Calculated properties

A C atom (in C8H17N2Ni; bonded to 2 N and C) of the adsorbed product of the step O-H* + Ni(iPr-amd)2 → O-Ni(iPr-amd)* + HiPr-amd (iPr-amd = N,N'-diisopropylacetamidinato) on α-cristobalite SiO2(101) with 4.9 single silanols per nm² (coverage 0.61 per nm²) was studied in r2SCAN ΔSCF on r2SCAN+rVV10 geometries (remark: its lab check passed, but had no case like this; the product may have lower forms; less sure, as electrons probably drifted into a level that the hole pulls down), where its core-level C 1s binding energy (from the vacuum level of the adsorbate-free surface, calibrated to one measured line) equals 292.42 eV.